{"compound": "Ca₃PtPd₂Ni₆", "space_group": "C2/m", "system": "silver-for-nickel substitution (AgNi), 1 in 18", "method": "r2SCAN", "electronic DOS in a window of about ±0.4 eV centered on the Fermi energy [states/eV per atom]": 0.709, "DOS spin polarization near EF [%]": -46.79, "total magnetic moment per cell [μB]": 8.032, "maximum local spin moment [μB]": 0.582}
{"compound": "Y₄Pt₄GaSn", "space_group": "P4/m", "method": "PBEsol", "electronic DOS in a window of about ±0.4 eV centered on the Fermi energy [states/eV per atom]": 0.583}
{"compound": "MgPd₂Ag", "space_group": "P4/mmm", "method": "r2SCAN+rVV10", "remark": "doubtful: the average over energy may be far from the value at the Fermi level itself, and can even change the other way", "electronic DOS in a window of about ±0.4 eV centered on the Fermi energy [states/eV per atom]": 0.321}
{"compound": "CoPtGeSi", "space_group": "Pmc2₁", "system": "gallium-for-cobalt substitution (GaCo), 1 in 8", "method": "PBEsol", "electronic DOS in a window of about ±0.4 eV centered on the Fermi energy [states/eV per atom]": 0.300}
{"compound": "NbCoAl₅", "space_group": "P4/mmm", "method": "HSE06", "electronic DOS in a window of about ±0.4 eV centered on the Fermi energy [states/eV per atom]": 0.383}
{"compound": "CaZn₂GaSi", "space_group": "I4̄m2", "system": "cadmium-for-gallium substitution (CdGa), 1 in 5", "method": "PBEsol", "electronic DOS in a window of about ±0.4 eV centered on the Fermi energy [states/eV per atom]": 0.266}
{"compound": "YCo₄Sn₆", "space_group": "I4̄2m", "method": "HSE06", "electronic DOS in a window of about ±0.4 eV centered on the Fermi energy [states/eV per atom]": 0.408}
{"compound": "Ti₃W₃Al₂C₄", "space_group": "P3m1", "system": "molybdenum-for-titanium substitution (MoTi) (site 3 of 3), 16.7% Mo", "method": "optB88-vdW", "electronic DOS in a window of about ±0.4 eV centered on the Fermi energy [states/eV per atom]": 0.494}
{"compound": "V3Cr2Al2", "space_group": "R-3m", "system": "neutral Al-on-V antisite (next to 6 Al, 4 Cr and 4 V), 28-atom cell", "method": "GAM", "remark": "doubtful", "electronic DOS in a window of about ±0.4 eV centered on the Fermi energy [states/eV per atom]": 0.724, "DOS spin polarization near EF [%]": 0.05, "total magnetic moment per cell [μB]": 6.358, "maximum local spin moment [μB]": 2.063}
{"compound": "Sr₂IrNi", "space_group": "R3m", "system": "palladium-for-iridium substitution (PdIr), 1 in 7", "method": "r2SCAN", "electronic DOS in a window of about ±0.4 eV centered on the Fermi energy [states/eV per atom]": 1.012}
{"compound": "Ba₂CaBiO₆", "space_group": "R3̄", "method": "HSE12", "electronic DOS in a window of about ±0.4 eV centered on the Fermi energy [states/eV per atom]": 0.624}
{"compound": "CaNiAl", "space_group": "Pbcm", "method": "r2SCAN", "electronic DOS in a window of about ±0.4 eV centered on the Fermi energy [states/eV per atom]": 0.485}